Calculated properties

CeIr5 [F-43m]; DFT (r2SCAN); formation energy -0.1 eV/atom
NiThS [P4/nmm]; DFT (r2SCAN); formation energy -1.2 eV/atom
Zr₆Ta₃Mo₂C₉ [I4/mmm]; DFT (r2SCAN); formation energy -0.8 eV/atom
CsFeCl3F [Pmma]; r2SCAN+U; formation energy -1.8 eV/atom
KNbN2 [Fd-3m]; DFT (PBE); formation energy -0.7 eV/atom
KCu2Mg2V3O12 [C2/c]; DFT (r2SCAN); formation energy -2.3 eV/atom
Tl₄NpO₅ [I4/m]; DFT (r2SCAN); formation energy -1.7 eV/atom
AuCrO₂ [R3̄m]; r2SCAN+U; formation energy -1.6 eV/atom
Ti₂NbAl [I4/mmm]; DFT (r2SCAN); formation energy -0.2 eV/atom
Ti₉O [C2/m]; DFT (PBE); formation energy -0.5 eV/atom
CaNiO3 [Pnma]; r2SCAN+U; formation energy -1.7 eV/atom
NaGa₃Te₅ [P1]; HSEsol; formation energy -0.5 eV/atom